DFT results

Calculations on La6MoO12 [R-3] (gap: HSE06) with the Bethe-Salpeter equation (on r²SCAN's bands, from HSE06's gap) yield a photon energy of the first bright exciton (counted from HSE06's gap) of 3.68 eV.
With the Bethe-Salpeter equation (on r²SCAN's bands, from HSE06's gap), we obtain for Zn₃V₂O₈ (zinc orthovanadate) [#64] (gap: HSE06) a photon energy of the first bright exciton (counted from HSE06's gap) of 3.64 eV.
Calculations on witherite (barium carbonate) (gap: HSE06) with the Bethe-Salpeter equation (on r²SCAN's bands, from HSE06's gap) yield a photon energy of the first bright exciton (counted from HSE06's gap) of 5.74 eV.
Calculations on Lu₂Zr₂O₇ [#12] (gap: HSE06) with the Bethe-Salpeter equation (on r²SCAN's bands, from HSE06's gap) yield a photon energy of the first bright exciton (counted from HSE06's gap) of 5.22 eV.